First-principles data

According to rev-vdW-DF2, TaBr5 adsorbed on the Si-terminated TaSi2(10-12) surface pre-covered by 6.5 I nm⁻² (periodic surface cell of 1.53 square nanometres) (remark: the surface itself rearranges; an adsorbed state may be short-lived; the search may have missed a lower arrangement of the layer) has a longest Ta-Br bond length within the adsorbate of 2.50 Å.